Relaxed structures from a DFT study of interstitial Ga near the interface of amorphous Al2O3 on amorphous InGaZn4O7

They can include metastable forms and reference structures, such as a clean host or a free molecule. Learned potentials proposed many of the starting structures, and made any amorphous part.

A periodic cell (Al104Ga23In22O310Zn88, charge +1), relaxed in HSE06:
547
Lattice="11 11 0 -11 11 0 0 0 25.5228" pbc="T T T"
Al -7.378 12.352 0.036
Al 3.617 12.35 0.014
Zn 3.576 15.405 0.035
Zn 3.576 4.38 0.051
Zn 0.554 1.346 0.176
O -2.44 7.752 0.165
Zn 0.558 12.351 0.16
O -5.476 14.885 0.171
O 5.518 14.887 0.157
O -2.427 18.784 0.168
Al -0.312 4.586 0.326
Zn 2.252 6.957 0.342
Al -0.313 15.609 0.34
Zn -0.483 7.898 0.441
Zn -5.907 8.638 0.359
Zn 5.095 8.645 0.368
Zn 2.241 17.981 0.356
Zn -0.474 18.933 0.425
Ga -4.352 11.492 0.492
Ga 6.645 11.511 0.495
In -3.425 5.824 0.646
O -4.001 9.722 0.562
O 7.01 9.745 0.564
In -3.42 16.837 0.67
O -7.792 8.849 0.764
O 3.202 8.841 0.763
O 2.995 5.61 1.424
O -4.984 7.198 1.408
O 6.009 7.214 1.418
Zn -2.377 13.293 1.405
Zn 8.622 13.303 1.414
O 3.002 16.622 1.42
O -7.037 12.866 1.693
O 3.962 12.852 1.677
O -0.567 1.554 1.818
O -0.556 12.562 1.807
O -3.228 3.992 2.047
O -0.137 4.473 2.111
O 0.863 7.596 2.097
In -3.258 8.446 2.099
In 7.757 8.455 2.095
O -4.12 12.346 2.101
O 6.869 12.375 2.098
O -3.22 14.969 2.056
O -0.125 15.49 2.121
O 0.886 18.605 2.089
In 5.721 14.204 2.248
In -5.266 14.181 2.259
Zn 4.465 6.517 2.372
Zn 4.472 17.523 2.372
O -2.358 17.576 2.537
Zn 1.357 5.697 2.559
O -2.328 6.595 2.556
Zn -8.609 8.895 2.604
Zn 2.364 8.887 2.587
Zn 1.379 16.703 2.573
Zn -0.302 10.895 2.746
Zn 10.721 10.889 2.765
O -1.465 9.359 2.919
O -1.447 20.344 2.93
O -9.312 10.677 3.034
O 1.679 10.68 3.021
Ga -7.934 11.957 3.043
Ga 3.066 11.958 3.029
Zn 0.334 2.787 3.149
Zn 0.344 13.79 3.146
O -6.136 15.853 3.283
O 4.877 15.875 3.302
Zn -0.529 7.685 3.529
Zn -0.488 18.691 3.529
In -2.064 4.821 3.629
O -7.192 7.907 3.621
O 3.787 7.911 3.609
O -4.041 9.574 3.628
O 6.972 9.6 3.604
In -2.044 15.812 3.62
O 2.177 2.435 3.793
O -6.595 11.006 3.841
O 4.398 11.005 3.84
Zn 6.306 11.65 3.842
O 2.185 13.431 3.792
Zn -4.685 11.631 3.852
O 5.534 13.542 4.346
O 1.952 5.452 4.436
Zn -5.698 8.923 4.449
Zn 5.3 8.944 4.376
O -5.435 13.528 4.354
O 1.971 16.447 4.444
In 3.436 3.851 4.621
Ga -2.354 10.002 4.572
Ga 8.654 10.003 4.571
In 3.454 14.841 4.626
O -0.801 3.378 4.681
O -0.777 14.389 4.679
Zn -5.244 5.712 4.835
O 10.291 11.143 4.759
O -0.724 11.157 4.753
Zn -5.218 16.668 4.793
O 0.911 8.386 4.863
O 0.941 19.364 4.861
O -1.038 6.288 5.019
O -1.028 17.303 4.997
Zn 2.586 7.304 5.052
Zn -9.949 10.313 5.121
Zn 1.048 10.338 5.062
Zn 2.627 18.294 5.078
O -3.42 5.004 5.278
O 7.688 11.431 5.316
O -3.4 15.991 5.269
O -3.324 11.398 5.365
O 6.362 7.346 5.452
O -4.65 7.357 5.565
In 0.38 4.819 5.726
O -2.065 8.61 5.739
Zn -6.731 11.45 5.727
Zn 4.238 11.413 5.735
In 0.396 15.814 5.73
O -2.073 19.626 5.768
Ga -2.871 6.858 5.892
Zn -1.583 12.516 5.932
Zn 9.421 12.533 5.894
Ga -2.868 17.847 5.854
O -6.35 15.621 6.063
O 4.643 15.629 6.083
O -5.91 9.721 6.208
O 5.139 9.715 6.165
O -8.588 11.179 6.196
O 2.377 11.162 6.208
In -4.545 14.195 6.177
In 6.438 14.211 6.166
O 1.789 3.547 6.645
In -0.263 7.939 6.587
In -0.249 18.923 6.579
O 1.803 14.551 6.675
O 3.206 7.709 6.836
Zn -4.359 10.77 6.924
Zn 6.653 10.811 6.872
O 3.265 18.689 6.851
Zn 1.509 1.625 6.983
O -5.619 12.432 7.02
O 5.35 12.44 7.003
Zn 1.508 12.63 7.019
Zn 5.235 8.041 7.068
O -2.805 13.442 7.144
O 8.175 13.418 7.131
Zn -5.663 8.117 7.253
O 0.55 6.145 7.41
Zn -8.221 9.55 7.446
O 0.562 17.137 7.41
Zn 2.701 9.557 7.475
O 0.768 20.395 7.537
O -0.3 1.424 7.569
O 0.73 9.35 7.64
O -0.305 12.433 7.595
O -2.272 6.918 7.72
O -2.264 17.881 7.678
Zn 4.683 5.085 7.955
Zn 4.683 16.091 7.975
O -4.743 15.025 8.188
O 6.256 15.016 8.188
Zn 2.327 17.756 8.233
Zn 2.289 6.781 8.251
O 5.643 6.755 8.397
Zn -1.288 2.832 8.488
Ga 1.948 3.784 8.497
O -4.23 9.605 8.466
O 6.867 9.832 8.493
Zn -1.289 13.837 8.547
Ga 1.977 14.793 8.529
O -5.391 6.729 8.552
Zn 4.221 12.135 8.562
Zn -6.761 12.153 8.569
Zn 0.077 21.802 8.631
Zn -3.687 5.647 8.745
Zn 0.025 10.811 8.658
Zn -3.997 13.348 8.799
Zn 6.963 13.306 8.751
Zn -3.668 16.605 8.79
O -7.157 10.27 8.931
O 3.821 10.251 8.918
O -8.454 13.076 8.88
O 2.552 13.075 8.894
Zn -0.728 5.733 8.954
In 8.296 8.49 9.02
Zn -0.722 16.697 8.964
O 3.09 5.079 9.053
O 3.122 16.076 9.122
O -2.21 4.476 9.234
In -2.664 8.479 9.193
O -2.195 15.459 9.335
O 0.371 3.963 9.39
O 0.408 14.977 9.431
O 9.517 10.064 9.65
O -1.514 10.117 9.714
O 2.405 7.62 9.938
O -5.32 12.402 9.922
O 5.674 12.384 9.916
O 2.422 18.67 9.872
Zn -5.292 10.213 10.101
Zn 5.715 10.252 10.079
O -2.429 13.034 10.081
O 8.587 13.033 10.066
Zn 5.485 7.247 10.24
O -0.549 7.077 10.326
O -9.845 10.911 10.278
O 1.178 10.924 10.257
O -0.492 18.09 10.28
Zn -5.424 7.215 10.433
O -3.453 18.107 10.352
O -3.424 7.036 10.454
In 2.849 9.55 10.688
In -8.127 9.556 10.692
Ga 8.522 11.305 10.667
Ga -2.432 11.371 10.843
Ga -2.598 3.734 10.927
In -8.831 12.627 10.962
In 2.149 12.64 10.978
Zn 3.395 5.074 11.146
Ga 1.087 7.197 11.13
Ga -2.56 14.674 11.104
Ga 1.147 18.204 11.073
O 4.83 8.832 11.187
Zn 3.499 16.044 11.234
O -6.203 8.787 11.256
Zn -0.249 20.829 11.327
Zn 0.359 4.281 11.368
Zn -0.227 9.92 11.37
O -3.848 10.43 11.403
O 7.145 10.45 11.41
Ga 5.409 13.387 11.421
Ga -5.598 13.48 11.37
O 6.654 14.769 11.437
O -4.367 14.86 11.392
Zn 0.424 15.372 11.396
O -7.323 14.147 11.5
O 3.717 14.119 11.508
O 4.942 6.047 11.642
Zn -2.012 17.967 11.681
O -1.442 4.822 11.83
Zn -1.991 6.895 11.845
O 3.47 11.246 11.834
O -7.482 11.264 11.8
O -1.382 15.925 11.832
O -6.02 6.064 11.979
O 1.225 8.79 12.04
O 1.251 19.773 12.025
O 0.66 2.506 12.105
O 1.594 5.646 12.077
O 9.637 11.258 12.149
O 1.75 16.722 12.076
O -1.175 11.411 12.165
O 0.759 13.631 12.17
O -1.607 8.678 12.622
O -1.503 19.631 12.635
Zn -4.588 16.35 12.732
Zn -4.544 5.169 12.85
Zn 5.243 8.001 12.86
O -2.501 13.629 12.896
Ga -0.826 1.746 12.991
Zn -6.228 7.795 12.99
Zn -3.251 9.587 13.031
Zn 7.983 9.807 13.041
O -5.37 12.659 13.138
Ga -0.788 12.952 13.11
O 5.605 12.569 13.158
O -2.361 2.742 13.273
Al -6.854 11.521 13.393
Al 4.082 11.463 13.437
O -2.988 6.101 13.65
O -2.991 17.263 13.573
Zn 0.046 8.659 13.674
Zn 0.116 19.558 13.677
Zn -1.574 4.732 13.816
Zn -1.322 16.3 13.771
O 3.043 18.532 13.897
Zn -6.68 14.229 14.016
Al 2.057 17.053 14.042
Al 1.451 5.78 14.09
O 2.572 7.327 14.139
O -4.618 8.277 14.139
O 6.7 8.621 14.107
Ga -3.862 13.442 14.096
Zn 4.327 14.169 14.115
Zn 1.5 2.571 14.223
O -0.049 6.811 14.182
O -7.824 12.691 14.177
Ga 7.145 13.204 14.239
Zn 1.583 13.694 14.155
O 0.242 4.21 14.324
O 3.042 4.728 14.277
Ga 4.187 6.364 14.265
O -6.745 9.995 14.345
O 3.172 12.594 14.324
O -4.781 15.093 14.337
O 2.768 15.404 14.26
O 0.283 17.667 14.251
O 4.255 9.882 14.352
O -0.42 14.794 14.405
O 6.212 14.926 14.421
O 0.052 1.273 14.477
O 0.17 12.304 14.475
O -3.798 10.64 14.613
O 7.238 10.995 14.642
O 1.273 20.676 14.816
Al -8.12 8.934 14.947
O 1.253 9.71 14.863
Al -3.342 18.351 14.945
Al -3.39 7.239 14.97
Al 2.789 8.861 14.983
Al -5.193 9.742 15.261
Al 5.881 9.885 15.256
Al -10.624 11.007 15.591
Al 0.345 11.043 15.592
O -3.208 12.919 15.772
O -1.951 7.857 15.887
O -1.889 18.767 15.88
Al -0.256 6.842 15.952
O 9.717 10.395 15.988
O -1.319 10.457 15.952
Al -2.91 11.21 15.989
O 7.96 12.99 15.964
O 4.38 16.678 16.029
O 1.891 17.026 16.009
O 1.303 5.762 16.059
O 4.338 5.787 16.102
Al 8.214 11.273 16.09
Al -0.204 14.786 16.117
Al 5.873 15.717 16.087
Al -4.967 15.783 16.059
O -4.266 17.464 16.147
Al 0.251 17.727 16.068
O 1.857 3.195 16.151
Al 0.263 4.248 16.171
Al 3.163 4.356 16.246
O 4.538 14.212 16.209
O -6.277 14.318 16.198
Al 2.981 15.421 16.169
O -4.089 6.298 16.275
O 1.512 14.249 16.287
O -1.218 5.397 16.391
O 3.134 8.325 16.631
O -7.799 8.43 16.593
O -5.646 11.196 16.559
O 5.31 11.184 16.572
O -4.65 8.896 16.721
O 6.42 8.973 16.698
O -0.78 16.43 16.655
Al -1.306 9.053 17.014
O -3.501 15.231 16.974
Al -1.237 19.938 16.989
O 0.255 8.211 17.07
O -10.045 11.537 17.07
O 0.812 11.567 17.124
O 0.378 19.219 17.064
O -3.778 4.095 17.151
Al -6.147 12.806 17.158
Al 4.739 12.756 17.155
O -0.282 3.062 17.308
O -1.148 13.929 17.267
Al 3.485 17.499 17.395
Al 1.457 2.116 17.538
Al -2.636 5.392 17.477
Al -3.007 13.569 17.518
Al 3.559 6.547 17.58
Al 1.575 13.004 17.572
Al -2.292 16.348 17.613
O -3.265 11.012 17.737
Al 7.692 13.469 17.67
Al -4.613 7.495 17.846
Al 6.484 7.485 17.775
Al 1.835 8.619 17.845
O 7.698 11.086 17.791
Al 1.955 19.688 17.842
O -7.731 12.594 17.903
O 3.07 15.736 17.949
O 3.118 4.799 17.979
Al -4.937 10.276 17.985
Al 6.078 10.257 18.005
O 3.22 12.49 17.987
O -4.78 13.396 18.207
O 6.024 13.265 18.329
O -6.01 6.591 18.443
O 5.093 6.586 18.485
O -3.153 17.602 18.509
O -3.278 6.62 18.615
O 2.405 18.211 18.629
O 2.399 7.219 18.687
O -1.535 9.46 18.71
O -1.522 20.467 18.661
O 2.153 10.016 18.838
O 8.961 12.96 18.835
O -8.76 10.058 18.859
Al -0.667 3.204 19.046
O -1.854 4.593 19.005
O 1.076 13.968 18.951
O 1.323 2.91 19.144
O 6.041 8.819 19.084
O -5.055 8.864 19.093
O -2.206 12.918 19.09
Al -0.791 14.075 19.141
Al 8.997 11.202 19.227
Al -7.707 11.434 19.22
O -1.78 15.594 19.172
O -5.924 11.204 19.309
Al -2.068 11.162 19.266
Al 3.286 11.284 19.276
O 5.041 11.069 19.35
Al 2.482 15.215 19.494
Al 2.584 4.182 19.557
Al -5.177 14.113 19.75
Al 5.622 14.138 19.792
O -4.59 4.694 20.067
O 1.152 5.316 20.08
Al -2.801 5.617 20.126
Al 5.228 5.941 20.131
Al -5.822 5.963 20.083
Al -1.014 8.504 20.08
O -6.954 14.137 20.126
O 3.856 14.119 20.139
O -4.492 15.724 20.074
O 1.124 16.309 20.097
Al -1.007 19.555 20.071
O 0.71 8.413 20.183
Al -2.803 16.656 20.174
O 0.717 19.44 20.153
O -0.343 11.268 20.285
O 10.67 11.286 20.252
Al 2.018 17.982 20.342
Al 2.002 6.972 20.375
Al 1.141 10.147 20.446
Al -9.803 10.168 20.424
O -1.653 6.983 20.461
O 7.779 10.952 20.54
O -1.704 18.056 20.466
Al -5.989 8.665 20.581
Al 5.07 8.659 20.573
O -3.254 10.821 20.568
O 3.561 16.599 20.647
O 3.6 5.581 20.655
O -8.551 11.449 20.789
Al -4.907 11.355 20.843
O 2.425 11.393 20.813
O -0.502 3.074 20.909
Al 6.092 11.377 20.873
O 3.339 8.338 20.987
O -7.71 8.353 20.986
O -0.466 14.026 20.976
O -5.166 7.187 21.194
O 5.882 7.178 21.214
O -5.024 13.079 21.174
O 5.816 13.081 21.178
Al 0.59 4.359 21.414
Al 0.57 15.363 21.445
Al -0.246 1.476 21.645
O -1.505 9.182 21.65
O -1.504 20.237 21.638
O -5.716 10.012 21.653
O 5.331 9.995 21.671
Al -0.262 12.426 21.701
Al -6.678 13.641 21.858
Al 4.154 13.65 21.89
O 2.21 3.786 22.04
O -2.625 5.538 22.004
O -2.602 16.574 22.035
O 2.191 14.756 22.069
O 1.83 17.653 22.145
O 1.854 6.645 22.155
Al -1.978 7.287 22.184
Al -2.606 10.489 22.239
Al 8.417 10.552 22.217
Al -1.974 18.329 22.198
O -10.056 10.108 22.354
O 0.916 10.086 22.383
Al 3.298 5.337 22.525
O -1.776 12.127 22.536
O 9.253 12.18 22.528
Al 3.278 16.36 22.518
Al 2.324 11.311 22.609
Al -8.644 11.35 22.569
Al -8.03 8.086 22.753
Al 3 8.068 22.756
O 3.919 12.149 22.805
O -7.021 12.163 22.764
O -6.261 15.092 22.832
O 4.691 15.095 22.83
O 1.073 1.654 22.91
O -0.2 4.811 22.955
O -3.368 7.921 23.01
O 7.641 7.945 23.032
O -4.162 11.315 23.017
O 6.847 11.356 22.982
O 1.055 12.624 22.959
O -0.208 15.83 22.976
Al -5.033 7.226 23.081
Al 5.987 7.231 23.106
O -6.797 6.844 23.168
O 4.228 6.826 23.176
Al -2.037 4.585 23.326
O -0.566 7.485 23.263
O -0.556 18.531 23.257
Al -0.398 9.298 23.387
Al -5.929 10.578 23.382
Al 5.067 10.57 23.387
O -3.434 14.395 23.407
O 7.551 14.396 23.393
Al -2.04 15.603 23.353
Al -0.383 20.346 23.367
O 3.256 9.838 23.479
O -7.747 9.867 23.48
Al -3.112 12.668 23.546
Al 7.906 12.685 23.553
Al 0.819 6.357 23.651
Al 0.814 17.381 23.654
Al 1.655 3.282 23.765
Al 1.632 14.292 23.791
O -2.039 9.94 23.899
O 8.966 9.986 23.884
Al -4.943 15.228 24.02
Al 6.036 15.224 23.992
O 2.288 5.097 24.096
O -5.248 8.872 24.075
O 5.754 8.883 24.088
O 2.273 16.113 24.094
O -4.475 5.884 24.208
O 1.938 7.87 24.214
O -4.45 16.888 24.229
O 1.931 18.89 24.219
Al -3.304 8.882 24.548
Al 7.714 8.918 24.552
O -7.979 13.738 24.754
O 2.999 13.753 24.775
Al -8.878 9.589 24.999
Al 2.113 9.565 24.998
O 0.4 3.17 25.09
O -1.92 4.745 25.107
O 0.294 9.526 25.093
O -5.954 11.412 25.082
O 5.052 11.419 25.072
O 0.381 14.185 25.103
O -1.923 15.761 25.13
O 0.299 20.566 25.078
O -2.988 12.478 25.267
O 8.017 12.488 25.271
O 0.347 6.152 25.418
O 0.338 17.176 25.418
O -8.824 11.332 25.505
O 2.172 11.32 25.471
